Calculated properties

PBEsol gives the band of the bend of OH bonded to Ga and In (the lower in wavenumber of 2 such; one mode per cell) at the reacting site after the step O-SiH2(NHtBu)* + H2O → O-SiH2(OH)* + tBuNH2 (earlier: SiH2(NHtBu)2 binds at O-H and loses NHtBu as tBuNH2) on OH-terminated amorphous InGaZnO$_4$ (6.9 OH nm⁻²) (1.2 nm² cell) (remark: such values missed their lab check in r2SCAN+rVV10; one small patch, and a learned potential made the glass; the product may have lower forms) a harm. freq. of 488 cm⁻¹.
r2SCAN+rVV10 gives the band of the Si-O stretch of OH bonded to Si (3 modes per cell) at the reacting site after the step O-HfCl3* + N2H4 → O-HfCl2(NHNH2)* + HCl (earlier: HfCl4 binds at O-H and loses Cl as HCl) on α-cristobalite SiO2(101) with 4.9 single silanols per nm² (1.6 nm² cell) (remark: such values missed their lab check in r2SCAN+rVV10; the product may have lower forms) an intensity-weighted mean harmonic frequency of 963 cm⁻¹ and a harmonic wavenumber after deuteration (H → D) of 948 cm⁻¹.
rev-vdW-DF2 gives the band of the symmetric N-H stretch of hydrogen-bonded NH2 bonded to Si (one mode per cell) at the reacting site after the step N-H* + RuCp2 → N-Ru(C5H5)* + CpH on β-Si3N4(0001) with 6.0 NH2 and 6.0 NH per nm² (1.5 nm² cell) (remark: such values missed their lab check in r2SCAN+rVV10; the product may have lower forms) a harm. freq. of 3333 cm⁻¹.
rev-vdW-DF2 predicts that the band of the scissor of NH2 bonded to Ga (4 modes per cell) at the reacting site before the step N-H* + HfCl4 → N-HfCl3* + HCl on GaN(10$\bar{1}$0) with all Ga on-top sites singly occupied by NH$_2$ and all N on-top sites by H (1.0 nm² cell) has an intensity-weighted mean harmonic frequency of 1518 cm⁻¹.
PBEsol at r2SCAN's lattice predicts that Al at the Zr position paired with Si at the Zr position in baddeleyite (ZrO$_2$) (charge -1, C1 symmetry, local vibrational mode: the 2nd highest of 3) (remark: its lab check passed, but had no case like this) has a harmonic vibrational frequency (72-site supercell, single k-point) of 854 cm⁻¹.
RPBE at r2SCAN's lattice gives B at the Al position paired with Ga at the Al position in w-AlN (charge 0, Cs symmetry, local vibrational mode: the only one, mainly a stretch of N-B, in a phonon gap) (remark: its lab check passed, but had no case like this) a harm. freq. of 617 cm⁻¹.
PBEsol predicts that the band of the symmetric Pt-O stretch of O bonded to three Pt (one mode per cell) at the reacting site after the step MoO2Cl2 → MoOCl2* + O* on clean Pt(111) (1.1 nm² cell) (remark: such values missed their lab check in r2SCAN+rVV10; the product may have lower forms) has a harm. freq. of 455 cm⁻¹.
RPBE at r2SCAN's lattice gives In at the Sn position paired with N at the O position in tetragonal rutile SnO$_2$ (charge +4, C1 symmetry, local vibrational mode: the 2nd highest of 4, mainly a stretch of O-N) (remark: its lab check passed, but had no case like this) a harm. freq. of 1129 cm⁻¹.
rev-vdW-DF2 gives the band of the Si-H stretch of SiH3 bonded to Si (the higher in wavenumber of 2 such; 2 modes per cell) at the reacting site after the step Si2H6(g) → Si2H5* + H* (at the two atoms of one dimer (bare Si and bare Si)) on clean (001) surface of Si$_{0.5}$Ge$_{0.5}$, 2×1-reconstructed (2.5 nm² cell) (remark: the product may have lower forms) an intensity-weighted mean harmonic frequency of 2136 cm⁻¹.
rev-vdW-DF2 gives the band of the antisymmetric Hf-O stretch of O bonded to three Hf (mixed with the bend of OH bonded to three Hf; antisymmetric Hf-O stretch of OH bonded to two Hf; the 2nd highest in wavenumber of 3 such; one mode per cell) at the reacting site after the step O-H* + HfCl4 → O-HfCl3* + HCl on hydroxylated (001)-oriented monoclinic HfO$_2$ surface with 7.6 × 10¹⁴ bridging OH/cm² (1.1 nm² cell) (remark: such values missed their lab check in r2SCAN+rVV10; the product may have lower forms; less sure, as it couples to atoms that were held) a harm. freq. of 579 cm⁻¹.
PBEsol gives the band of the bend of OH bonded to Si (the higher in wavenumber of 2 such; one mode per cell) at the reacting site before the step O-H* + HfCl4 → O-HfCl3* + HCl on 4H-SiC(0001), with one OH on each top Si atom (1.0 nm² cell) (remark: an idealized termination) a harm. freq. of 1056 cm⁻¹.
r2SCAN+rVV10 gives the band of the Si-H stretch of SiH bonded to two Cl and Si (one mode per cell) at the reacting site after the step SiHCl3(g) → SiHCl2* + Cl* (at the two atoms of one dimer (bare Si and bare Si)) on (2×1) Si(001) with Cl termination everywhere else (2.4 nm² cell) (remark: the product may have lower forms) a harm. freq. of 2236 cm⁻¹, an anharmonicity-corrected wavenumber (Morse model) of 2157 cm⁻¹ and a harmonic wavenumber after deuteration (H → D) of 1608 cm⁻¹.
RPBE gives a substitutional Al impurity paired with a substitutional N impurity in diamond-cubic Ge (at the measured lattice, charge -2, Cs symmetry, local vibrational mode: the 2nd highest of 5) (remark: the cell may be too small) a harmonic vibrational frequency (64-site supercell, single k-point) of 503 cm⁻¹.
PBEsol at r2SCAN's lattice gives N at the P position paired with Zn at the Ga position in zinc blende GaP [F$\bar{4}$3m, no. 216] (charge -1, C3v symmetry, local vibrational mode: the highest of 2, 2-fold degenerate) a harmonic vibrational frequency (64-site supercell, single k-point) of 508 cm⁻¹.
r2SCAN+rVV10 gives the band of the C-H stretch of CH3 bonded to N (the higher in wavenumber of 2 such; one mode per cell) at the reacting site after the step SiMe3(NMe2) → SiMe3* + NMe2* on Mo(110) with a (2×1) half-layer of O in threefold hollows (1.1 nm² cell) (remark: such values missed their lab check in r2SCAN+rVV10; the product may have lower forms) a harm. freq. of 2995 cm⁻¹, an anharmonicity-corrected wavenumber (Morse model) of 2836 cm⁻¹ and a harmonic wavenumber after deuteration (H → D) of 2186 cm⁻¹.
PBEsol gives the band of the O-H stretch of weakly hydrogen-bonded OH bonded to two Al and Mo (one mode per cell) at the reacting site before the step O-H* + (O)2MoF4* → (O)3MoF3* + HF (earlier: MoF6 binds at O-H and loses F as HF, then the grafted group loses F as HF to another O-H) on hydroxylated α-Al$_2$O$_3$(0001) surface with 15.3 bridging OH groups per nm² (1.4 nm² cell) (remark: such values missed their lab check in r2SCAN+rVV10) a harm. freq. of 3613 cm⁻¹.
HSE06 at r2SCAN's lattice gives B at the Ga position paired with an As vacancy defect in zinc blende GaAs [F$\bar{4}$3m, no. 216] (charge +1, Cs symmetry, local vibrational mode: the highest of 3) a harmonic vibrational frequency (64-site supercell, single k-point) of 637 cm⁻¹.
rev-vdW-DF2 predicts that the band of the symmetric stretch of H bonded to Ru and Si (mixed with the antisymmetric stretch of H bonded to Ru and Si; 2 modes per cell) at the reacting site before the step SiH3* → SiH2* + H* (earlier: SiH4 dissociates at its bond to H) on clean Ru(0001) (1.0 nm² cell) (remark: such values missed their lab check in r2SCAN+rVV10; other bonds also changed, which the equation doesn't show) has an intensity-weighted mean harmonic frequency of 1736 cm⁻¹.
PBEsol gives the band of the symmetric C-H stretch of CH3 bonded to N (one mode per cell) at the reacting site after the step SiMe3(NMe2) → SiMe3* + NMe2* on W(110), with half a layer of O in threefold hollows (2×1) (1.1 nm² cell) (remark: such values missed their lab check in r2SCAN+rVV10; the product may have lower forms) a harm. freq. of 2902 cm⁻¹.
RPBE at r2SCAN's lattice predicts that Hf at the Y position paired with Si at the Y position in cubic Y$_2$O$_3$ (charge -1, C1 symmetry, local vibrational mode: the highest of 2 found about its light atoms, mainly a stretch of O-Si) (remark: its lab check passed, but had no case like this) has a harm. freq. of 727 cm⁻¹.
PBEsol at r2SCAN's lattice gives Be at the Al position paired with an As vacancy defect in zinc blende AlAs (charge +2, C3v symmetry, local vibrational mode: the 2nd highest of 2 found about its light atoms, in a phonon gap) (remark: its lab check passed, but had no case like this) a harmonic vibrational frequency (64-site supercell, single k-point) of 283 cm⁻¹.
r2SCAN gives a substitutional As impurity paired with a C self-interstitial in diamond (C) (charge -1, Cs symmetry, local vibrational mode: the 4th highest of 5 found about its light atoms, mostly of atoms other than the defect's C) (remark: the defect has a further local mode, which wasn't calculated) a harm. freq. of 1433 cm⁻¹.
RPBE at r2SCAN's lattice predicts that the H interstitial in sphalerite ZnTe (charge +1, C3v symmetry, local vibrational mode: the highest of 2, mainly a stretch of Te-H) has a harmonic vibrational frequency (64-site supercell, single k-point) of 1891 cm⁻¹.